Calculated properties

Compound	Space group	Method	Result
TaPdTe5	Cmcm	r2SCAN+rVV10	plasma frequency 3.43 eV; rms Fermi velocity 7.48 ×10⁵ m/s; resistivity times mean free path 33.1 ×10⁻¹⁶ Ω m²; lowest plasma frequency 0.92 eV; highest plasma frequency 4.50 eV; resistivity times mean free path along best axis 21.2 ×10⁻¹⁶ Ω m²
MoRuB	Pnma	r2SCAN	plasma frequency 3.50 eV; rms Fermi velocity 3.49 ×10⁵ m/s; resistivity times mean free path 15.8 ×10⁻¹⁶ Ω m²; lowest plasma frequency 2.13 eV; highest plasma frequency 5.12 eV; resistivity times mean free path along best axis 7.94 ×10⁻¹⁶ Ω m²
Li8Nd7Ge10	Cmmm	r2SCAN	plasma frequency 1.90 eV; rms Fermi velocity 4.36 ×10⁵ m/s; resistivity times mean free path 63.8 ×10⁻¹⁶ Ω m²; lowest plasma frequency 1.15 eV; highest plasma frequency 2.49 eV; resistivity times mean free path along best axis 39.6 ×10⁻¹⁶ Ω m²
Ni4GaSi	Pmc21	r2SCAN	plasma frequency 2.89 eV; rms Fermi velocity 3.17 ×10⁵ m/s; resistivity times mean free path 20.1 ×10⁻¹⁶ Ω m²; lowest plasma frequency 2.42 eV; highest plasma frequency 3.60 eV; resistivity times mean free path along best axis 13.2 ×10⁻¹⁶ Ω m²
Hf5TaCo6	Immm	r2SCAN	plasma frequency 3.55 eV; rms Fermi velocity 3.91 ×10⁵ m/s; resistivity times mean free path 16.7 ×10⁻¹⁶ Ω m²; lowest plasma frequency 3.38 eV; highest plasma frequency 3.69 eV; resistivity times mean free path along best axis 15.7 ×10⁻¹⁶ Ω m²
Hf2ZrAl	P4/mmm	r2SCAN	plasma frequency 3.66 eV; rms Fermi velocity 3.74 ×10⁵ m/s; resistivity times mean free path 14.2 ×10⁻¹⁶ Ω m²; lowest plasma frequency 3.58 eV; highest plasma frequency 3.83 eV; resistivity times mean free path along best axis 13.0 ×10⁻¹⁶ Ω m²
Cu2FeSe4	Imma	r2SCAN	plasma frequency 2.19 eV; rms Fermi velocity 2.89 ×10⁵ m/s; resistivity times mean free path 31.1 ×10⁻¹⁶ Ω m²; lowest plasma frequency 2.00 eV; highest plasma frequency 2.37 eV; resistivity times mean free path along best axis 28.5 ×10⁻¹⁶ Ω m²
BaIn2GaSn	Imm2	r2SCAN	plasma frequency 4.60 eV; rms Fermi velocity 9.48 ×10⁵ m/s; resistivity times mean free path 23.6 ×10⁻¹⁶ Ω m²; lowest plasma frequency 1.86 eV; highest plasma frequency 6.27 eV; resistivity times mean free path along best axis 13.3 ×10⁻¹⁶ Ω m²
Zr4CuGe	P4/mcc	r2SCAN	plasma frequency 2.96 eV; rms Fermi velocity 2.39 ×10⁵ m/s; resistivity times mean free path 15.4 ×10⁻¹⁶ Ω m²; lowest plasma frequency 2.50 eV; highest plasma frequency 3.71 eV; resistivity times mean free path along best axis 10.7 ×10⁻¹⁶ Ω m²
Sr2Pd3Sb	R-3m	r2SCAN	plasma frequency 4.15 eV; rms Fermi velocity 6.19 ×10⁵ m/s; resistivity times mean free path 19.2 ×10⁻¹⁶ Ω m²; lowest plasma frequency 3.48 eV; highest plasma frequency 5.23 eV; resistivity times mean free path along best axis 13.6 ×10⁻¹⁶ Ω m²
Hf2CuAl3	P63/mmc	r2SCAN	plasma frequency 3.40 eV; rms Fermi velocity 3.71 ×10⁵ m/s; resistivity times mean free path 16.9 ×10⁻¹⁶ Ω m²; lowest plasma frequency 2.91 eV; highest plasma frequency 4.21 eV; resistivity times mean free path along best axis 11.4 ×10⁻¹⁶ Ω m²
Cu12ZnGe3	P4/mmm	r2SCAN	plasma frequency 7.24 eV; rms Fermi velocity 9.16 ×10⁵ m/s; resistivity times mean free path 8.88 ×10⁻¹⁶ Ω m²; lowest plasma frequency 6.85 eV; highest plasma frequency 7.43 eV; resistivity times mean free path along best axis 8.23 ×10⁻¹⁶ Ω m²
FeCoIr2	I-4m2	r2SCAN	plasma frequency 4.61 eV; rms Fermi velocity 3.45 ×10⁵ m/s; resistivity times mean free path 8.72 ×10⁻¹⁶ Ω m²; lowest plasma frequency 4.17 eV; highest plasma frequency 4.82 eV; resistivity times mean free path along best axis 8.12 ×10⁻¹⁶ Ω m²
IrBi4	I41/a	r2SCAN+rVV10	plasma frequency 3.84 eV; rms Fermi velocity 6.64 ×10⁵ m/s; resistivity times mean free path 23.2 ×10⁻¹⁶ Ω m²; lowest plasma frequency 3.62 eV; highest plasma frequency 4.25 eV; resistivity times mean free path along best axis 19.5 ×10⁻¹⁶ Ω m²
MgRh2Ge2	I4/mmm	r2SCAN	plasma frequency 4.74 eV; rms Fermi velocity 6.57 ×10⁵ m/s; resistivity times mean free path 14.8 ×10⁻¹⁶ Ω m²; lowest plasma frequency 4.26 eV; highest plasma frequency 5.58 eV; resistivity times mean free path along best axis 11.1 ×10⁻¹⁶ Ω m²
MoCoNi6	Amm2	r2SCAN	plasma frequency 2.88 eV; rms Fermi velocity 2.04 ×10⁵ m/s; resistivity times mean free path 14.1 ×10⁻¹⁶ Ω m²; lowest plasma frequency 2.58 eV; highest plasma frequency 3.03 eV; resistivity times mean free path along best axis 13.2 ×10⁻¹⁶ Ω m²
Zr3Rh2	P4/mmm	r2SCAN	plasma frequency 4.16 eV; rms Fermi velocity 4.07 ×10⁵ m/s; resistivity times mean free path 12.3 ×10⁻¹⁶ Ω m²; lowest plasma frequency 3.08 eV; highest plasma frequency 4.60 eV; resistivity times mean free path along best axis 9.87 ×10⁻¹⁶ Ω m²
Ti3N	R-3c	r2SCAN	plasma frequency 2.75 eV; rms Fermi velocity 2.30 ×10⁵ m/s; resistivity times mean free path 15.5 ×10⁻¹⁶ Ω m²; lowest plasma frequency 2.40 eV; highest plasma frequency 3.35 eV; resistivity times mean free path along best axis 11.0 ×10⁻¹⁶ Ω m²
Ti2MnAl	P4/mmm	r2SCAN	plasma frequency 2.39 eV; rms Fermi velocity 3.12 ×10⁵ m/s; resistivity times mean free path 30.7 ×10⁻¹⁶ Ω m²; lowest plasma frequency 2.38 eV; highest plasma frequency 2.42 eV; resistivity times mean free path along best axis 26.2 ×10⁻¹⁶ Ω m²
URu2Si2	I4/mmm	r2SCAN	plasma frequency 3.61 eV; rms Fermi velocity 4.08 ×10⁵ m/s; resistivity times mean free path 17.5 ×10⁻¹⁶ Ω m²; lowest plasma frequency 3.15 eV; highest plasma frequency 4.38 eV; resistivity times mean free path along best axis 13.3 ×10⁻¹⁶ Ω m²
Ti5Ta4Nb2	P-1	r2SCAN	plasma frequency 3.54 eV; rms Fermi velocity 2.47 ×10⁵ m/s; resistivity times mean free path 10.6 ×10⁻¹⁶ Ω m²; lowest plasma frequency 3.41 eV; highest plasma frequency 3.68 eV; resistivity times mean free path along best axis 9.86 ×10⁻¹⁶ Ω m²
Sc2Pt2Ag	P4/mbm	r2SCAN	plasma frequency 4.55 eV; rms Fermi velocity 4.84 ×10⁵ m/s; resistivity times mean free path 12.8 ×10⁻¹⁶ Ω m²; lowest plasma frequency 4.08 eV; highest plasma frequency 5.37 eV; resistivity times mean free path along best axis 10.3 ×10⁻¹⁶ Ω m²
Ac2MnSbS6	P21/c	r2SCAN	plasma frequency 0.87 eV; rms Fermi velocity 2.35 ×10⁵ m/s; resistivity times mean free path 183 ×10⁻¹⁶ Ω m²; lowest plasma frequency 0.73 eV; highest plasma frequency 0.98 eV; resistivity times mean free path along best axis 168 ×10⁻¹⁶ Ω m²
CaNiRh	Imma	r2SCAN	plasma frequency 3.23 eV; rms Fermi velocity 3.34 ×10⁵ m/s; resistivity times mean free path 16.9 ×10⁻¹⁶ Ω m²; lowest plasma frequency 2.93 eV; highest plasma frequency 3.59 eV; resistivity times mean free path along best axis 15.8 ×10⁻¹⁶ Ω m²
CuAu4ZnAl2	R-3m	r2SCAN	plasma frequency 8.77 eV; rms Fermi velocity 14.6 ×10⁵ m/s; resistivity times mean free path 9.47 ×10⁻¹⁶ Ω m²; lowest plasma frequency 8.68 eV; highest plasma frequency 8.82 eV; resistivity times mean free path along best axis 9.28 ×10⁻¹⁶ Ω m²
Mg7Pd	R-3m	r2SCAN	plasma frequency 6.20 eV; rms Fermi velocity 9.97 ×10⁵ m/s; resistivity times mean free path 13.4 ×10⁻¹⁶ Ω m²; lowest plasma frequency 5.79 eV; highest plasma frequency 6.39 eV; resistivity times mean free path along best axis 12.7 ×10⁻¹⁶ Ω m²
Sr2CaLaTe4	P2/m	r2SCAN+rVV10	plasma frequency 2.86 eV; rms Fermi velocity 6.03 ×10⁵ m/s; resistivity times mean free path 36.4 ×10⁻¹⁶ Ω m²; lowest plasma frequency 2.68 eV; highest plasma frequency 3.00 eV; resistivity times mean free path along best axis 33.7 ×10⁻¹⁶ Ω m²
Cr4VTe8	P-3m1	r2SCAN+rVV10	plasma frequency 1.93 eV; rms Fermi velocity 3.58 ×10⁵ m/s; resistivity times mean free path 51.3 ×10⁻¹⁶ Ω m²; lowest plasma frequency 1.86 eV; highest plasma frequency 1.97 eV; resistivity times mean free path along best axis 50.0 ×10⁻¹⁶ Ω m²
VNi3Rh	Cm	r2SCAN	plasma frequency 3.22 eV; rms Fermi velocity 2.05 ×10⁵ m/s; resistivity times mean free path 11.4 ×10⁻¹⁶ Ω m²; lowest plasma frequency 2.97 eV; highest plasma frequency 3.55 eV; resistivity times mean free path along best axis 9.54 ×10⁻¹⁶ Ω m²
Ca3Te2	R-3m	r2SCAN+rVV10	plasma frequency 1.76 eV; rms Fermi velocity 4.06 ×10⁵ m/s; resistivity times mean free path 69.3 ×10⁻¹⁶ Ω m²; lowest plasma frequency 0.56 eV; highest plasma frequency 2.11 eV; resistivity times mean free path along best axis 47.8 ×10⁻¹⁶ Ω m²
FeIrCuGa	F-43m	r2SCAN	plasma frequency 5.28 eV; rms Fermi velocity 5.30 ×10⁵ m/s; resistivity times mean free path 13.1 ×10⁻¹⁶ Ω m²; spin polarisation of current 91 %
ScHfIr6	P4/mmm	r2SCAN	plasma frequency 5.73 eV; rms Fermi velocity 4.29 ×10⁵ m/s; resistivity times mean free path 7.49 ×10⁻¹⁶ Ω m²; lowest plasma frequency 5.70 eV; highest plasma frequency 5.79 eV; resistivity times mean free path along best axis 7.12 ×10⁻¹⁶ Ω m²